Hf4ZrC5 [I4/m, tetragonal], (110) facet, 15.5 Å slab | HSE06 hybrid DFT | density of electronic states g(E) within roughly 0.2 eV on either side of the Fermi level: 0.088 states/eV per atom
LaYPdCu [F-43m, cubic] | DFT (PBEsol) | density of electronic states g(E) within roughly 0.2 eV on either side of the Fermi level: 0.828 states/eV per atom | Voigt–Reuss–Hill shear modulus: 22.40 GPa | Hill Young's modulus E_H: 61.32 GPa | c11: 110.1 GPa | c12: 61.71 GPa | c44: 21.28 GPa
Hf5SnSb2 [I4/mcm, tetragonal], (101) facet, 5.0 Å slab | vdW-DF-C09 | density of electronic states g(E) within roughly 0.2 eV on either side of the Fermi level: 0.982 states/eV per atom
Pt3Cu4 [I4/mmm, tetragonal], (100) facet, 4.1 Å slab | BEEF-vdW | density of electronic states g(E) within roughly 0.2 eV on either side of the Fermi level: 0.828 states/eV per atom
La2RhSn4 [Amm2, orthorhombic], (110) facet, 8.1 Å slab | HSE12s | density of electronic states g(E) within roughly 0.2 eV on either side of the Fermi level: 0.550 states/eV per atom
Mg3La3IrPd2 [P-62m], (10-10) surface, 19.4 Å film | DFT (PBEsol) | density of electronic states g(E) within roughly 0.2 eV on either side of the Fermi level: 0.740 states/eV per atom
Co5Pd [P-3m1, trigonal] | HISS (remark: doubtful: the cells may be in different spin or electronic states, so their differences needn't come from the stated change) | density of electronic states g(E) within roughly 0.2 eV on either side of the Fermi level: 0.171 states/eV per atom | spin polarisation in the vicinity of the Fermi level: 20.04 % | maximum local spin moment: 2.273 Bohr magnetons
BaRhCu2 [R3m] | DFT-LDA | density of electronic states g(E) within roughly 0.2 eV on either side of the Fermi level: 0.506 states/eV per atom | Fermi velocity averaged over the Fermi surface: 5.010 10⁵ m/s
AgIn8 [I4/mmm, tetragonal], (100) facet, 14.7 Å slab | r2SCAN meta-GGA (remark: doubtful) | density of electronic states g(E) within roughly 0.2 eV on either side of the Fermi level: 0.402 states/eV per atom
Mg6Pd2Cu [P-3m1, trigonal] | optB88-vdW | density of electronic states g(E) within roughly 0.2 eV on either side of the Fermi level: 0.349 states/eV per atom
Ti4InC2P [P-6m2, hexagonal], (11-20) facet, 4.7 Å slab | HSE06 hybrid DFT | density of electronic states g(E) within roughly 0.2 eV on either side of the Fermi level: 0.324 states/eV per atom
RhBi4 [P4/nbm] | r²SCAN+SOC | density of electronic states g(E) within roughly 0.2 eV on either side of the Fermi level: 0.545 states/eV per atom
La3Bi7 [Cmmm, orthorhombic], (010) facet, 13.1 Å slab | r2SCAN meta-GGA | density of electronic states g(E) within roughly 0.2 eV on either side of the Fermi level: 0.516 states/eV per atom
Mg3RhAg2 [P4/mmm, tetragonal], (101) facet, 9.1 Å slab | r²SCAN+SOC | density of electronic states g(E) within roughly 0.2 eV on either side of the Fermi level: 0.344 states/eV per atom
Al12Si [Im-3, cubic], (001) facet, 3.8 Å slab | HISS (remark: doubtful) | density of electronic states g(E) within roughly 0.2 eV on either side of the Fermi level: 0.466 states/eV per atom
ScAu5 [C2/m, monoclinic], (010) facet, 6.1 Å slab | r2SCAN meta-GGA | density of electronic states g(E) within roughly 0.2 eV on either side of the Fermi level: 0.440 states/eV per atom
Nb8Mo [I4/mmm, tetragonal], (110) facet, 13.8 Å slab | r2SCAN meta-GGA | density of electronic states g(E) within roughly 0.2 eV on either side of the Fermi level: 1.250 states/eV per atom
Ti2NbCN2 [I4/mmm, tetragonal], (001) facet, 12.8 Å slab | DFT-LDA | density of electronic states g(E) within roughly 0.2 eV on either side of the Fermi level: 0.336 states/eV per atom
Y3Ir [Pnma, orthorhombic], (100) facet, 10.7 Å slab | r²SCAN+SOC | density of electronic states g(E) within roughly 0.2 eV on either side of the Fermi level: 1.274 states/eV per atom
Sc5RhAu4 [P4/mmm, tetragonal], (110) facet, 4.7 Å slab | r2SCAN meta-GGA | density of electronic states g(E) within roughly 0.2 eV on either side of the Fermi level: 0.861 states/eV per atom
Hf2Ti2N3 [C2/m, monoclinic], (001) facet, 5.1 Å slab | DFT (PBEsol) | density of electronic states g(E) within roughly 0.2 eV on either side of the Fermi level: 0.901 states/eV per atom
Y3Fe2B2N3 [I4/mmm], (100) surface, 3.4 Å film | vdW-DF2 | density of electronic states g(E) within roughly 0.2 eV on either side of the Fermi level: 0.649 states/eV per atom | maximum local spin moment: 1.885 Bohr magnetons
Ag3Zn2F8 [C2/m], (010) surface, 9.6 Å film | HSE06 hybrid DFT | density of electronic states g(E) within roughly 0.2 eV on either side of the Fermi level: 0.268 states/eV per atom
Y3Pt2PdIn2Sn [Amm2, orthorhombic], (010) facet, 6.6 Å slab | DFT (PBEsol) (remark: doubtful) | density of electronic states g(E) within roughly 0.2 eV on either side of the Fermi level: 0.940 states/eV per atom
Ir7Rh2 [P-31m] | DFT (PBEsol) | density of electronic states g(E) within roughly 0.2 eV on either side of the Fermi level: 1.012 states/eV per atom
Zr2Ni2Ag [P4/mbm, tetragonal], (100) facet, 10.5 Å slab | r2SCAN meta-GGA (remark: doubtful: the average over energy may be far from the value at the Fermi level itself, and can even change the other way) | density of electronic states g(E) within roughly 0.2 eV on either side of the Fermi level: 0.700 states/eV per atom
CaRhGa3 [I4mm], (100) surface, 12.6 Å film | r2SCAN meta-GGA (remark: doubtful: the cell's symmetry or starting geometry may have kept it from a lower structure) | density of electronic states g(E) within roughly 0.2 eV on either side of the Fermi level: 0.502 states/eV per atom
Y3MnAl3Si2 [P-62m, hexagonal] | HSE06 hybrid DFT (remark: not the ground state) | density of electronic states g(E) within roughly 0.2 eV on either side of the Fermi level: 0.318 states/eV per atom | spin polarisation in the vicinity of the Fermi level: 8.64 % | maximum local spin moment: 3.620 Bohr magnetons
La2Au2Al [P4/mbm, tetragonal], (100) facet, 11.8 Å slab | optB88-vdW | density of electronic states g(E) within roughly 0.2 eV on either side of the Fermi level: 0.719 states/eV per atom
MgLaSc2Pd4 [R-3m] | DFT (PBEsol) | density of electronic states g(E) within roughly 0.2 eV on either side of the Fermi level: 0.668 states/eV per atom | Voigt–Reuss–Hill shear modulus: 27.19 GPa | Hill Young's modulus E_H: 73.64 GPa | c11: 142.6 GPa | c12: 80.53 GPa | c13: 71.10 GPa
LaAu2 [Imma, orthorhombic] | HSE06 hybrid DFT | density of electronic states g(E) within roughly 0.2 eV on either side of the Fermi level: 0.639 states/eV per atom
Ag4Cu5 [P-1, triclinic] | EV93 | density of electronic states g(E) within roughly 0.2 eV on either side of the Fermi level: 0.281 states/eV per atom